First-principles data

| Compound | Space group | System | Theory | Core-electron binding energy (CEBE) measured from the VB top [eV] |
|---|---|---|---|---|
| wurtzite-derived Mg2SbN3 | Cmc21 | Mg 2p3/2 core level | hybrid DFT (HSE06) | 47.28 |